{"formula": "ZrFe3Si2", "sg": "C2/m", "xc": "DFT-r2SCAN", "ρ [g cm⁻³]": 6.36, "E_hull (compound itself excluded from the hull) [meV per atom]": 28, "cohesive energy [eV per atom]": 5.29, "density of states at the Fermi level [per eV per atom]": 0.40}
{"formula": "CuAlSnS4", "sg": "P4122", "xc": "r2SCAN+rVV10", "ρ [g cm⁻³]": 4.27, "E_hull (compound itself excluded from the hull) [meV per atom]": -20, "cohesive energy [eV per atom]": 4.18, "lab value": "CuAlSnS4 (spinel, Fd-3m): density 4.171 g/cm³ (X-ray density)"}
{"formula": "monoclinic BiTa3O9", "sg": "P21/m", "xc": "r2SCAN+rVV10", "ρ [g cm⁻³]": 8.98, "E_hull (compound itself excluded from the hull) [meV per atom]": 11, "cohesive energy [eV per atom]": 6.92}
{"formula": "AuScS2", "sg": "R-3m", "xc": "DFT-r2SCAN", "ρ [g cm⁻³]": 5.59, "E_hull (compound itself excluded from the hull) [meV per atom]": 24, "cohesive energy [eV per atom]": 4.73}
{"formula": "AgHg12", "sg": "Im-3", "xc": "DFT-r2SCAN", "ρ [g cm⁻³]": 12.76, "cohesive energy [eV per atom]": 0.62, "density of states at the Fermi level [per eV per atom]": 0.22}
{"formula": "tetragonal MgCdSe2", "sg": "P-4m2", "xc": "r2SCAN+rVV10", "ρ [g cm⁻³]": 4.51, "E_hull (compound itself excluded from the hull) [meV per atom]": 12, "cohesive energy [eV per atom]": 3.22}
{"formula": "BaSr2Ti2O7", "sg": "I4/mmm", "xc": "DFT-r2SCAN", "ρ [g cm⁻³]": 5.41, "E_hull (compound itself excluded from the hull) [meV per atom]": 3, "cohesive energy [eV per atom]": 6.28}
{"formula": "Cr3Si-type V3As", "xc": "DFT-r2SCAN", "ρ [g cm⁻³]": 7.27, "E_hull (compound itself excluded from the hull) [meV per atom]": -96, "cohesive energy [eV per atom]": 4.73, "density of states at the Fermi level [per eV per atom]": 0.40}
{"formula": "tau-Hf2Ni21B6", "xc": "DFT-r2SCAN", "ρ [g cm⁻³]": 9.55, "E_hull (compound itself excluded from the hull) [meV per atom]": -14, "cohesive energy [eV per atom]": 5.47, "density of states at the Fermi level [per eV per atom]": 0.65}
{"formula": "rhombohedral Cd4ZnSe5", "sg": "R3m", "xc": "r2SCAN+rVV10", "ρ [g cm⁻³]": 5.56, "E_hull (compound itself excluded from the hull) [meV per atom]": 18, "cohesive energy [eV per atom]": 2.78}
{"formula": "tetragonal YOs2Si2", "sg": "I4/mmm", "xc": "DFT-r2SCAN", "ρ [g cm⁻³]": 10.46, "E_hull (compound itself excluded from the hull) [meV per atom]": -99, "cohesive energy [eV per atom]": 6.72, "density of states at the Fermi level [per eV per atom]": 0.52}
{"formula": "orthorhombic Ta6Mo5Pt", "sg": "Immm", "xc": "DFT-r2SCAN", "ρ [g cm⁻³]": 14.68, "E_hull (compound itself excluded from the hull) [meV per atom]": -28, "cohesive energy [eV per atom]": 7.11, "density of states at the Fermi level [per eV per atom]": 0.45}
{"formula": "hexagonal strontium hexaluminate", "sg": "P63mc", "xc": "DFT-r2SCAN", "ρ [g cm⁻³]": 4.02, "E_hull (compound itself excluded from the hull) [meV per atom]": -5, "cohesive energy [eV per atom]": 6.41}
{"formula": "Ba2In2O5", "sg": "Ima2", "xc": "DFT-r2SCAN", "ρ [g cm⁻³]": 6.33, "E_hull (compound itself excluded from the hull) [meV per atom]": 1, "cohesive energy [eV per atom]": 4.88}
{"formula": "orthorhombic CaCo2O4", "sg": "Pnma", "xc": "r2SCAN+rVV10", "ρ [g cm⁻³]": 5.71, "E_hull (compound itself excluded from the hull) [meV per atom]": -21, "cohesive energy [eV per atom]": 5.32}
{"formula": "Mn4RuAl5", "sg": "P4/m", "xc": "DFT-r2SCAN", "ρ [g cm⁻³]": 5.46, "E_hull (compound itself excluded from the hull) [meV per atom]": 57, "cohesive energy [eV per atom]": 4.09, "density of states at the Fermi level [per eV per atom]": 0.49}